Task: estimate the ωB97M-V/SMD//B3LYP-D4 with no outer waters result for [In(CH2N5)2(OH)(H2O)3](aq) (distorted octahedral, singlet, ligand bound by 2 ring N; ligand, in any protonation state: 5-aminotetrazolate).
Answer: IAO partial charge of In 1.52 e, mean intrinsic atomic orbital charge per 5-aminotetrazolate ligand -0.62 e, IAO partial charge of the OH ligand -0.61 e, IAO charge per coordinated H2O (avg.) 0.11 e and maximum hydrogen IAO charge 0.433 e